Computed values

Formula; Case; Method; Remark; Result
reaction Al(CH3CH(CH2)CH3)(CH2CHCH2)* → Al(CH3CH(CH2)CH3)* + CH2CHCH2* on Al/Ni-terminated NiAl(110); -; r2SCAN+rVV10//rev-vdW-DF2; "the same calculation in rev-vdW-DF2 missed its lab check; no saddle was found on the path"; peak energy of the proposed reaction pathway with respect to the adsorbed reactant 0.11 eV
decomposition of surface-bound AlHBr to surface-bound AlH and bromine adatom on Mo(110); -; r2SCAN+rVV10//rev-vdW-DF2; "the same calculation in rev-vdW-DF2 missed its lab check; a bond is so stretched that an adsorbate may be little more than its pieces; no saddle, as the path falls straight to the products"; peak energy of the proposed reaction pathway with respect to the adsorbed reactant 0.06 eV
Si2H6(ads) → SiH3SiH2(ads) + H(ads) on C54 TiSi2(111) (Si termination, CH3CH(CH3)O precoverage 4.4 nm⁻²); A = 1.36 nm²; rev-vdW-DF2; "this method missed its lab check on clean surfaces' barriers; the surface itself rearranges; the layer rearranges into a lower form than its reference; an adsorbed state may be short-lived; the layer has a lower arrangement that the search missed; counts from the reactant's rearranged layer; the top may be too high, as its layer is in a higher form than the reactant's; the search may have missed a lower arrangement of the layer; the barrier may be far too high, as the top wasn't joined to the reactant; no saddle, as the path falls straight to the products; further bonds break past the saddle"; peak energy of the proposed reaction pathway with respect to the adsorbed reactant 0.96 eV
loss of one Cl atom from adsorbed RhCl(PF3)2 to the Rh(111) surface, leaving Rh(PF3)2* and Cl*, at a silicon precoverage of 10.2 atoms per nm²; A = 1.57 nm²; RPBE//rev-vdW-DF2; "an adsorbed state may be short-lived; it may split as it lands; no saddle, as the path falls straight to the products"; peak energy of the proposed reaction pathway with respect to the adsorbed reactant 0.12 eV
the reaction W(CO)4* → W(CO)3* + CO* on Si-terminated tetragonal WSi2(112); -; rev-vdW-DF2; "this method missed its lab check; no saddle, as the path falls straight to the products"; peak energy of the proposed reaction pathway with respect to the adsorbed reactant 0.29 eV
surface reaction CHCCCHCC_ads → CCCHCC_ads + CH_ads over Ru(10-11); -; RPBE//rev-vdW-DF2; no saddle, as the path falls straight to the products; peak energy of the proposed reaction pathway with respect to the adsorbed reactant 1.07 eV
O2(a) → 2 O(a) step on a NbSi2(10-12) slab with Si termination; -; r2SCAN+rVV10//rev-vdW-DF2; "the same calculation in rev-vdW-DF2 missed its lab check; it probably has a faster way to split; no saddle, as the path falls straight to the products"; "peak energy of the proposed reaction pathway with respect to the adsorbed reactant 0.06 eV; highest energy on the proposed pathway, relative to the vapor-phase reactant -2.57 eV"
cleavage of hydrogen from surface-bound SiH2I2, with SiHI2 and H both staying adsorbed, on TaSi2(10-12) terminated by silicon; -; optB88-vdW//rev-vdW-DF2; "the same calculation in rev-vdW-DF2 missed its lab check; it probably has a faster way to split; no saddle was found on the path"; "peak energy of the proposed reaction pathway with respect to the adsorbed reactant 0.16 eV; highest energy on the proposed pathway, relative to the vapor-phase reactant -0.99 eV"
reaction Al(C2H5)(Cp)* → Al(C2H5)* + (Cp)* on Al-terminated γ-TiAl(110); -; RPBE//rev-vdW-DF2; no saddle was found on the path; peak energy of the proposed reaction pathway with respect to the adsorbed reactant 0.05 eV
elementary step Mo(NH3)(CO)2* → Mo(NH3)(CO)* + CO* on the Mo/N termination of β-Mo2N(001); -; optB88-vdW//rev-vdW-DF2; "the same calculation in rev-vdW-DF2 missed its lab check; the surface itself rearranges; no saddle, as the path falls straight to the products"; peak energy of the proposed reaction pathway with respect to the adsorbed reactant 0.94 eV
cleavage of bromine from surface-bound TiBr4, with TiBr3 and Br both staying adsorbed, on Al3Ti(110) terminated by aluminum; -; r2SCAN+rVV10//rev-vdW-DF2; "the same calculation in rev-vdW-DF2 missed its lab check; may include the slab's own magnetism; the program warned about an electronic state; no saddle was found on the path"; peak energy of the proposed reaction pathway with respect to the adsorbed reactant 0.24 eV
reaction Mo(CH3C(CH2)(CH3)N)((CH3)3CN)* → Mo((CH3)3CN)* + CH3C(CH2)(CH3)N* on Si-terminated tetragonal MoSi2(112); -; optB88-vdW//rev-vdW-DF2; "the same calculation in rev-vdW-DF2 missed its lab check; a much lower path may exist; no saddle, and the path may rise further"; peak energy of the proposed reaction pathway with respect to the adsorbed reactant 1.13 eV
CH3N(C)CH2CH2N(CH)CH3(a) → CH3N(C)CH2CH2N(C)CH3(a) + H(a) on CoAl(110)-Al/Co; -; optB88-vdW//rev-vdW-DF2; "the same calculation in rev-vdW-DF2 missed its lab check; no saddle was found on the path"; peak energy of the proposed reaction pathway with respect to the adsorbed reactant 0.09 eV
reaction Ta((CH3)3CN)* → Ta* + (CH3)3CN* on N-terminated ε-TaN(10-11); -; RPBE//rev-vdW-DF2; no saddle, and the path may rise further; peak energy of the proposed reaction pathway with respect to the adsorbed reactant 1.04 eV
reaction cyclo[CH(SiI)CHCHCHCH]* → (Cp)* + SiI* on Si-terminated Mo3Si(110); -; optB88-vdW//rev-vdW-DF2; "the same calculation in rev-vdW-DF2 missed its lab check; the barrier may be far too high, as the path may not begin at the reactant's lowest pose; no saddle was found on the path"; peak energy of the proposed reaction pathway with respect to the adsorbed reactant 0.71 eV
C2H2* → 2 CH* on Pt(111); -; r2SCAN+rVV10//rev-vdW-DF2; "the same calculation in rev-vdW-DF2 missed its lab check; no saddle, as the path falls straight to the products"; "peak energy of the proposed reaction pathway with respect to the adsorbed reactant 0.89 eV; highest energy on the proposed pathway, relative to the vapor-phase reactant -2.18 eV"